compound, symmetry, system, method, remark, result
gas-phase dissociation Hf(CH2tBu)Cl3⁻ → HfCl3⁻ + CH2tBu, -, -, ωB97M-V//ωB97X-D3(BJ), not checked against measurements, energy change on dissociation at 0 K 2.79 eV
clean TiN(100), -, "reaction Ru(tmm)(CO)3 → Ru(tmm)(CO)2* + CO* (Ru(tmm)(CO)3 = tricarbonyl(trimethylenemethane)ruthenium) at a full inhibitor layer of pyrrole (bound by pyrrole → C4H4N* + ½ H2; 3.9 per nm²), less one molecule per cell,, in-plane cell area 1.78 nm², pressure of the gas 10 Pa", transition-state theory on optB88-vdW//r2SCAN+rVV10, "not checked against measurements; no saddle was found; the inhibitors move aside, over an unknown barrier; the product can fall back, so it assumes a further step that takes 1 s; the products lie above the transition state; with estimated vibrations", "log10(r_net / s⁻¹) per site at 150 °C, competing reactions neglected -14.1; log10(r_net / s⁻¹) per site at 250 °C, competing reactions neglected -13.3; log10(r_net / s⁻¹) per site at 350 °C, competing reactions neglected -13.4"
C15 Al2Sc, Fd-3m, r2SCAN structure, r2SCAN + Boltzmann transport with a constant mean free path, not checked against measurements, "relative resistivity change in a transverse magnetic field (orbital effect, averaged over three axes, B times mean free path of 100 T nm) 1.3 %; relative resistivity change in a transverse magnetic field (orbital effect, averaged over three axes, B times mean free path of 1000 T nm) 41 %; orbital LMR at B × MFP = 100 T nm (mean of three axes) 0.91 %; orbital LMR at B × MFP = 1000 T nm (mean of three axes) 24 %"
melt-quenched amorphous InGaZnO₄ (quench rate 270 K/ps), -, "H atom (neighbours Zn at 1.64 Å (which has 3 O), Zn at 1.79 Å (4 O); nearest O at 2.58 and 2.74 Å) at interstitial H (charge -1; as H on metal; nearest metals Zn at 1.6 Å, Zn at 1.8 Å, In at 2.7 Å, Zn at 3.2 Å and Zn at 3.6 Å)", r2SCAN, "such values missed their lab check, which had only other elements; a learned potential made the glass; the structure isn't a minimum in HSE06; usually not the lowest form at this charge", ²H C_Q 0.062 MHz; asymmetry η_Q of the quadrupole coupling tensor 0.42
Ta(110) bearing 3.3 terrace Cl per nm², -, "etch step *TaCl3 + *Cl → TaCl4(g) (the Ta is an adatom, and takes Cl from the terrace), surface area of 1.23 nm² per cell", rev-vdW-DF2//r2SCAN+rVV10, not checked against measurements, ΔE_rxn with the product adsorbed in its lowest-energy form found 0.35 eV
"SiO₂(101) (α-cristobalite, OSiMe3: 2.4 nm⁻², OH: 2.4 nm⁻²)", -, "F atom (bonded to C of the surface; accepting an H bond from O) of reacted F2 (split into F (on Si) and CH3F (with CH3 from the slab, with no bond to the surface)), adsorption density 0.61 nm⁻²", PBEsol ΔSCF on r2SCAN+rVV10 geometries, "its lab check passed, but had no case like this; one of several forms of this termination; other products may be lower", "F 1s BE (vs. E_vac of the adsorbate-free surface, one-point calibration to experiment) 691.72 eV"
adsorbate-free Ru (0001) facet, -, "S atom (bonded to H and C, and to 2 Ru of the surface) of intact adsorbed HexSH, adsorption density 0.99 nm⁻²", PBEsol ΔSCF on r2SCAN+rVV10 geometries, "its lab check passed, but had no case like this; at best metastable, as a reacted form is lower", S 2p3/2 XPS peak position on a Fermi-referenced binding-energy scale calibrated with one measured line 163.96 eV
Hf₀.₅Zr₀.₅O₂ (polar orthorhombic Pca2₁) doped with Yb on 12.5% of the cation sublattice and charge-balanced by vacancies on 3.12% of O sites, -, "fully relaxed at zero stress, one Hf₁₄Zr₁₄Yb₄O₆₂ special quasirandom structure, uniform switching path that exchanges the polar and spacer layers", PBEsol, the same calculation in r2SCAN+rVV10 missed its lab check; real films switch at far lower fields, "intrinsic coercive field from max. dE/dP along the path, forward switching 5.9 MV/cm; backward intrinsic coercive field (maximum-slope estimate from the switching path) 2.7 MV/cm"
a-Ga-Zn-O (cation ratio Ga:Zn = 5:1), -, "O atom (bonded to 2 Ga and 1 Zn; to 3 Ga and 1 Zn without the defect; 2.08 Å from the defect) at an O vacancy holding two H (charge +2; as one H on metal and a hydroxyl; the missing O was bonded to 3 Ga; nearest metals Ga at 1.8 Å, Ga at 1.9 Å, Ga at 2.2 Å, Ga at 3.4 Å and Ga at 3.7 Å)", r2SCAN, "not checked against measurements; a learned potential made the glass; without the cell's charged background, about 0.2 eV higher per unit of positive charge; with the core hole its sign may differ", "initial-state oxygen 1s core-electron binding energy minus its mean value in the film without defects 0.33 eV; initial-state contribution to the O 1s binding energy shift, referenced to the same atom with no defect present 0.43 eV"
gas-phase reaction Al(CH2CHCH2)Cl2 → AlCl2 + CH2CHCH2, -, -, r2SCAN-D4//PBE0-D3(BJ), not checked against measurements, molar reaction enthalpy at 298 K 251.0 kJ/mol
amorphous In-Ga-Zn oxide (In:Ga:Zn = 2:1:1), -, "Zn atom (bonded to 4 O; 3.52 Å from the defect) at an O vacancy (charge 0; the missing O was bonded to 1 In, 1 Ga and 1 Zn; nearest metals Ga at 1.5 Å, In at 1.9 Å, Zn at 2.5 Å, Ga at 3.4 Å and Zn at 3.5 Å)", r2SCAN, such values missed their lab check; a learned potential made the glass, ⁶⁷Zn quadrupole coupling constant (C_Q) -37.0 MHz; asymmetry η_Q of the quadrupole coupling tensor 0.13
an extra Sn atom in amorphous Ta36Si14N50, -, "relaxed from the largest voids, mean over sites", r2SCAN, a learned potential made the glass, net atomic charge of Sn at its resting site from Bader analysis 0.56 e; volume assigned to tin at rest by Bader partitioning of the charge density 19.3 Å^3; magnetic moment of Sn at rest 0.0 Bohr magnetons; equilibrium distance between Sn and the closest atom 2.30 Å
amorphous TiO2 with 4.1 OH per nm², -, "reaction C4H12NOSi* + H2O → C4H13NOSi + OH* at a full inhibitor layer of bis(dimethylamino)dimethylsilane (bound by SiMe2(NMe2)2 + H* → SiC4H12N* + C2H7N; 2.0 per nm²), 1.46 nm² cell", rev-vdW-DF2//r2SCAN+rVV10, r2SCAN+rVV10 missed its lab check on layers' densities and losses; a higher saddle may lie on the way; one patch of a glass that a learned potential made, activation barrier relative to the adsorbed state 1.09 eV; E_TS − E(separated reactants) 0.47 eV
W(110)/amorphous HfO₂/W(110) stack, -, O atom (bonded to 2 Hf at 1.88 to 2.03 Å with an angle of 114°; 3.6 Å into the amorphous HfO2 from the electrode's outer plane) in a stack, PBEsol ΔSCF on r2SCAN geometries, "atoms' shifts narrowly missed their lab check; one small model of the interface; the stack has a lower, rebuilt form; the shift's zero is unsure by a few tenths of an eV", O 1s CLS vs. mean BE in a-HfO₂ at 3–5.5 Å from the metal -0.28 eV; initial-state contribution to the O 1s core-level shift relative to the mean line in the amorphous HfO₂ at 3 to 5.5 Å from the metal -0.37 eV; screening contribution to the O 1s binding energy shift relative to the average at 3–5.5 Å from the metal in amorphous HfO₂ 0.09 eV
MoO3 adsorbed on Mo(110), -, -, r2SCAN+rVV10//rev-vdW-DF2, "the same calculation in rev-vdW-DF2 missed its lab check on binding energies; some starts fell apart, so it may be short-lived", adsorption free energy in the harmonic approximation at 200 °C and 10 Pa -5.34 eV; adsorption free energy in the harmonic approximation at 300 °C and 10 Pa -5.06 eV; adsorption free energy in the harmonic approximation at 400 °C and 10 Pa -4.79 eV
cubic diamond (carbon), -, substitutional Ca atom, DD-RSH-CAM, not converged with the cell's size, transition level ε(−1/−2) measured from the VBM 4.06 eV; transition level ε(−1/−2) measured down from the CBM 1.50 eV